Within DFT-HSE06, InSnTe in R-3m is found to have a calculated minimum direct energy gap of 0.33 eV.